Mn2(CN2)S in No. 187 / r2SCAN meta-GGA / enthalpy of formation -0.53 eV atom⁻¹